When HgS (cinnabar, P3121) is measured, the formation enthalpy is -13.9 kcal/mol (298 K).
Q: What does PET-OMat-S (machine-learned potential) give for tetragonal mercury sulfide (HgS) [P4<sub>2</sub>/mnm]?
A: The formation energy is -0.11 eV atom⁻¹.

Task: estimate the vdW-DF3-opt1 result for tetragonal W<sub>2</sub>RuPt [I4/mmm].
Answer: formation energy -0.18 eV atom⁻¹

Task: estimate the WC result for tetragonal Ag<sub>2</sub>MnPbTe<sub>4</sub> [I-42m].
Answer: formation energy 0.04 eV atom⁻¹

Q: What does r2SCAN+D3(BJ) give for monoclinic AuPS<sub>2</sub> [Pm]?
A: The formation energy is -0.21 eV atom⁻¹.

Task: estimate the LDA result for D019 Zr<sub>3</sub>Al.
Answer: formation energy -0.31 eV atom⁻¹

Task: estimate the r²SCAN result for orthorhombic ZrTiPbN<sub>2</sub> [Cmcm].
Answer: formation energy -1.12 eV atom⁻¹

Task: estimate the AM05 result for SrRu2SiP [I4mm].
Answer: formation energy -0.80 eV atom⁻¹

Q: What does optB86b-vdW give for AuNi2Zn [I-4m2]?
A: The formation energy is -0.11 eV atom⁻¹.

Task: estimate the GGA-PBEsol result for TiWCAs [P-6m2].
Answer: formation energy -0.56 eV atom⁻¹

Q: What does rev-vdW-DF2 give for monoclinic Ti<sub>4</sub>GaSn [C2/m]?
A: The formation energy is -0.34 eV atom⁻¹.

Task: estimate the SCAN+rVV10 result for tetragonal SrPt<sub>2</sub>As<sub>2</sub> [I4/mmm] (remark: doubtful: it includes the strain energy of another functional's geometry).
Answer: formation energy -0.90 eV atom⁻¹

Task: estimate the GGA-PBEsol result for monoclinic Li<sub>2</sub>HgGeS<sub>2</sub>Se<sub>2</sub> [C2].
Answer: formation energy -0.70 eV atom⁻¹